Computed values

unsupported (001) nanosheet comprising 6 cationic layers of orthorhombic Pca21-HfO₂, polar axis c, 1×2 cell, with 2 × (OH⁻ added on the positive face and H⁺ added on the negative face), doped with 1 Al for Hf and 1 interstitial H per 52 Å² cell, dopants in the outermost cation layer at the polarization's negative face
functional: r2SCAN+rVV10
remark: this method missed its lab check
E_seg (referenced to the film center, negative if favorable): -1.627 eV per Al

unsupported (001) nanosheet comprising 6 cationic layers of orthorhombic Pca21-ZrO₂, polar axis c, 1×2 cell, with 2 × (OH⁻ added on the positive face and H⁺ added on the negative face), doped with 1 Al for Zr and 1 interstitial H per 53 Å² cell, dopants in the outermost cation layer at the polarization's negative face
functional: r2SCAN+rVV10
remark: this method missed its lab check
E_seg (referenced to the film center, negative if favorable): -1.375 eV per Al